Computed values

Task: estimate the SevenNet-l3i5 (machine-learned potential) result for Zr4O2SbS (P-6m2, no. 187) (remark: doubtful: it relaxed to a cell whose proportions differ from the given one's by over 8%).
Answer: single-crystal elastic constant C44 57.95 GPa, Poisson's ratio νH in the Hill approximation 0.383, vL (polycrystal) 5.603 km s⁻¹, transverse wave speed cT in a polycrystalline solid 2.438 km s⁻¹ and Debye temperature derived from elastic moduli 324.3 K